Simulation summary

formula	case	theory	remark	initial-state O 1s binding-energy shift (relative to its element's mean in the defect-free film) [eV]	initial-state O 1s binding-energy shift (relative to the same atom without the defect) [eV]
non-crystalline Ga-Zn oxide of metal composition Ga:Zn = 1:1	O atom (bonded to 1 Ga and 2 Zn; 3.39 Å from the defect) at interstitial H (charge -1; as a hydroxyl; nearest metals Zn at 2.6 Å, Ga at 2.6 Å, Zn at 2.7 Å, Zn at 2.8 Å and Ga at 2.9 Å)	DFT-r2SCAN	not checked against measurements; a learned potential made the glass; metals trap two of the electrons; without the cell's charged background, about 0.2 eV higher per unit of positive charge; with the core hole its sign may differ	-0.24	0.01
non-crystalline In-Ga oxide of metal composition In:Ga = 1:1	O atom (bonded to 4 Ga; to 3 Ga without the defect; 2.28 Å from the defect) at an O vacancy holding two H (charge +2; as one H on metal and a hydroxyl; the missing O was bonded to 3 Ga; nearest metals Ga at 1.9 Å, Ga at 2.0 Å, Ga at 2.4 Å, In at 3.3 Å and Ga at 3.3 Å)	DFT-r2SCAN	not checked against measurements; a learned potential made the glass; without the cell's charged background, about 0.2 eV higher per unit of positive charge; with the core hole its sign may differ	1.13	0.79
amorphous Ga-Zn oxide (Ga:Zn = 2:1)	O atom (bonded to 2 Ga and 1 Zn; 3.20 Å from the defect) at interstitial H (charge +1; as a hydroxyl; nearest metals Zn at 2.3 Å, Ga at 2.4 Å, Ga at 2.9 Å, Zn at 3.0 Å and Ga at 3.1 Å)	DFT-r2SCAN	not checked against measurements; a learned potential made the glass; includes a lasting rearrangement of the glass; without the cell's charged background, about 0.2 eV higher per unit of positive charge; with the core hole its sign may differ	0.45	-0.04
amorphous-phase Ga2O3	O atom (bonded to 3 Ga; 3.33 Å from the defect) at an O vacancy (charge +2; the missing O was bonded to 3 Ga; nearest metals Ga at 1.6 Å, Ga at 2.5 Å, Ga at 2.7 Å, Ga at 3.2 Å and Ga at 3.3 Å)	DFT-r2SCAN	not checked against measurements; a learned potential made the glass; without the cell's charged background, about 0.2 eV higher per unit of positive charge; with the core hole its sign may differ	0.27	0.05